1. rhombohedral Sb2Te3 [R-3m]: r²SCAN+D4 lattice thermal conductivity in its best direction at 300 K by the Boltzmann equation in r2SCAN 1.94 W/(m K)
2. CuCdAlTe3 [C2221], temperature: 300: r2SCAN lattice thermal conductivity in its best direction at 300 K by the Boltzmann equation in r2SCAN 4.94 W/(m K), mean lattice thermal conductivity with one isotope of each element at 300 K by the Boltzmann equation in r2SCAN 4.42 W/(m K), share of the heat-carrying phonons' scattering that is by four-phonon collisions at 300 K by the Boltzmann equation in r2SCAN 16.0 %, free path beyond which half of the heat is carried at 300 K by the Boltzmann equation in r2SCAN 119.6 nm, lattice thermal conductivity along a at 300 K by the Boltzmann equation in r2SCAN 4.82 W/(m K), lattice thermal conductivity along b at 300 K by the Boltzmann equation in r2SCAN 3.34 W/(m K)
3. S3ScTb [Pnma]: r²SCAN+rVV10 lattice thermal conductivity in its best direction at 300 K by the Boltzmann equation in r2SCAN 2.60 W/(m K)
4. Al10O19Si2 [Pm]: r²SCAN+rVV10 lattice thermal conductivity in its best direction at 300 K by the Boltzmann equation in r2SCAN 33.71 W/(m K)
5. ordered BeSn0.5Si0.5P2 [I-4]: r2SCAN lattice thermal conductivity in its best direction at 300 K by the Boltzmann equation in r2SCAN 46.22 W/(m K)
6. AgBe2GaSe4 [I-42m]: r2SCAN lattice thermal conductivity in its best direction at 300 K by the Boltzmann equation in r2SCAN 6.01 W/(m K)
7. Sc2TiO5 [Cmc21]: r2SCAN lattice thermal conductivity in its best direction at 300 K by the Boltzmann equation in r2SCAN 9.60 W/(m K)
8. huntite-type B4Ga3O12Pr: r2SCAN lattice thermal conductivity in its best direction at 300 K by the Boltzmann equation in r2SCAN 5.29 W/(m K), rise in the lattice thermal conductivity in r2SCAN at 300 K with one isotope of each element 1.08 %
9. CaSiO3 (monocalcium silicate) [Imma]: r2SCAN lattice thermal conductivity in its best direction at 300 K by the Boltzmann equation in r2SCAN 12.03 W/(m K)
10. beta-gallium monosulfide [P63/mmc]: r²SCAN+rVV10 lattice thermal conductivity in its best direction at 300 K by the Boltzmann equation in r2SCAN 40.89 W/(m K)
11. wolframite-type scandium orthoniobate: r2SCAN lattice thermal conductivity in its best direction at 300 K by the Boltzmann equation in r2SCAN 10.46 W/(m K)
12. CaMgP2Zn [P3m1], temperature: 300: r²SCAN+rVV10 lattice thermal conductivity in its best direction at 300 K by the Boltzmann equation in r2SCAN 4.90 W/(m K), mean lattice thermal conductivity with one isotope of each element at 300 K by the Boltzmann equation in r2SCAN 4.57 W/(m K), share of the heat-carrying phonons' scattering that is by four-phonon collisions at 300 K by the Boltzmann equation in r2SCAN 5.1 %, free path beyond which half of the heat is carried at 300 K by the Boltzmann equation in r2SCAN 31.9 nm, lattice thermal conductivity along a at 300 K by the Boltzmann equation in r2SCAN 4.90 W/(m K), lattice thermal conductivity along b at 300 K by the Boltzmann equation in r2SCAN 4.90 W/(m K)
13. HgIn4P4S [I-4], temperature: 300: r2SCAN lattice thermal conductivity in its best direction at 300 K by the Boltzmann equation in r2SCAN 5.91 W/(m K), mean lattice thermal conductivity with one isotope of each element at 300 K by the Boltzmann equation in r2SCAN 5.72 W/(m K), share of the heat-carrying phonons' scattering that is by four-phonon collisions at 300 K by the Boltzmann equation in r2SCAN 19.8 %, free path beyond which half of the heat is carried at 300 K by the Boltzmann equation in r2SCAN 257.3 nm, lattice thermal conductivity along a at 300 K by the Boltzmann equation in r2SCAN 5.91 W/(m K), lattice thermal conductivity along b at 300 K by the Boltzmann equation in r2SCAN 5.91 W/(m K)
14. ordered Cd0.2Zn0.8Se0.8S0.2 [Imm2]: r2SCAN lattice thermal conductivity in its best direction at 300 K by the Boltzmann equation in r2SCAN 11.04 W/(m K)
15. post-titanite CaGe2O5: r2SCAN lattice thermal conductivity in its best direction at 300 K by the Boltzmann equation in r2SCAN 11.97 W/(m K)
16. Mg2Sb2Sr [P-3m1]: r²SCAN+rVV10 lattice thermal conductivity in its best direction at 300 K by the Boltzmann equation in r2SCAN 8.27 W/(m K)
17. Al2SeSi [I-42d]: r2SCAN lattice thermal conductivity in its best direction at 300 K by the Boltzmann equation in r2SCAN 18.40 W/(m K)
18. AsGaSi [Imm2]: r²SCAN+rVV10 lattice thermal conductivity in its best direction at 300 K by the Boltzmann equation in r2SCAN 40.01 W/(m K)
19. CaNb2O4 [Pbcm]: r2SCAN lattice thermal conductivity in its best direction at 300 K by the Boltzmann equation in r2SCAN 34.40 W/(m K)
20. Sc2SiTe [I41/amd], temperature: 300: r2SCAN (remark: without scattering by electrons; metallic, and in good metals electrons carry most of the heat; the lattice part leaves out scattering by electrons, so may be too high) lattice thermal conductivity in its best direction at 300 K by the Boltzmann equation in r2SCAN 12.40 W/(m K), mean lattice thermal conductivity with one isotope of each element at 300 K by the Boltzmann equation in r2SCAN 10.98 W/(m K), lattice thermal conductivity along a at 300 K by the Boltzmann equation in r2SCAN 12.40 W/(m K), lattice thermal conductivity along b at 300 K by the Boltzmann equation in r2SCAN 12.40 W/(m K), lattice thermal conductivity along c at 300 K by the Boltzmann equation in r2SCAN 7.28 W/(m K)
21. AgGaTe3Zn [Cm]: r²SCAN+rVV10 lattice thermal conductivity in its best direction at 300 K by the Boltzmann equation in r2SCAN 3.45 W/(m K)
22. GeO4Ti [Cmmm]: r2SCAN lattice thermal conductivity in its best direction at 300 K by the Boltzmann equation in r2SCAN 27.50 W/(m K)
23. BeO4Zn3 [I-42m]: r2SCAN lattice thermal conductivity in its best direction at 300 K by the Boltzmann equation in r2SCAN 23.80 W/(m K)
24. half-Heusler LuPdSb [F-43m]: r2SCAN lattice thermal conductivity in its best direction at 300 K by the Boltzmann equation in r2SCAN 7.79 W/(m K)
25. hexagonal gallium mononitride: r2SCAN lattice thermal conductivity in its best direction at 300 K by the Boltzmann equation in r2SCAN 231.70 W/(m K)
26. BaMgO5Y2 [Pnma], temperature: 300: r2SCAN lattice thermal conductivity in its best direction at 300 K by the Boltzmann equation in r2SCAN 4.82 W/(m K), mean lattice thermal conductivity with one isotope of each element at 300 K by the Boltzmann equation in r2SCAN 4.28 W/(m K), share of the heat-carrying phonons' scattering that is by four-phonon collisions at 300 K by the Boltzmann equation in r2SCAN 5.4 %, free path beyond which half of the heat is carried at 300 K by the Boltzmann equation in r2SCAN 48.2 nm, lattice thermal conductivity along a at 300 K by the Boltzmann equation in r2SCAN 4.05 W/(m K), lattice thermal conductivity along b at 300 K by the Boltzmann equation in r2SCAN 4.82 W/(m K)
27. ordered MgSe0.8S0.2 [Immm]: r2SCAN lattice thermal conductivity in its best direction at 300 K by the Boltzmann equation in r2SCAN 6.43 W/(m K)
28. ordered ZnSnSb1.5P0.5 [C2]: r2SCAN lattice thermal conductivity in its best direction at 300 K by the Boltzmann equation in r2SCAN 10.76 W/(m K)
29. Ag2Ba2Te3 [C2/m]: r²SCAN+rVV10 lattice thermal conductivity in its best direction at 300 K by the Boltzmann equation in r2SCAN 0.56 W/(m K)
30. GaO3Si [P-31m], temperature: 300, grain: 50: r2SCAN lattice thermal conductivity in its best direction at 300 K by the Boltzmann equation in r2SCAN 49.47 W/(m K), mean lattice thermal conductivity with one isotope of each element at 300 K by the Boltzmann equation in r2SCAN 43.44 W/(m K), share of the heat-carrying phonons' scattering that is by four-phonon collisions at 300 K by the Boltzmann equation in r2SCAN 2.7 %, free path beyond which half of the heat is carried at 300 K by the Boltzmann equation in r2SCAN 292.8 nm, lattice thermal conductivity along a at 300 K by the Boltzmann equation in r2SCAN 49.47 W/(m K), lattice thermal conductivity along b at 300 K by the Boltzmann equation in r2SCAN 49.47 W/(m K)
31. ordered Cd0.5Zn0.5GeP2 [I-4]: r2SCAN lattice thermal conductivity in its best direction at 300 K by the Boltzmann equation in r2SCAN 19.38 W/(m K)
32. ordered CdSn0.5Ge0.5P2 [I-4]: r²SCAN+rVV10 lattice thermal conductivity in its best direction at 300 K by the Boltzmann equation in r2SCAN 13.70 W/(m K)